Computed values

At the r2SCAN+rVV10 level, LiTlSnSe2 [C2/m] shows an electron effective mass of 0.31 m₀.